Calculated properties

- hexagonal Na8CrO6 (P63cm, #185): r²SCAN magnetic moment 0.13 μB/atom
- rhombohedral Mn2Te3 (R-3c, #167), (0001)-plane biaxial strain: -1.6%: r²SCAN magnetic moment 0.00 μB/atom
- rhombohedral MoCo (R-3m, #166), (0001)-plane biaxial strain: +1.5%: GGA-PBE magnetic moment 0.00 μB/atom
- cubic Sr2ScReO6 (Fm-3m, #225), under biaxial strain of +2.25% in the (001) plane, other dimensions fixed: GGA-PBEsol (remark: doubtful) magnetic moment 0.08 μB/atom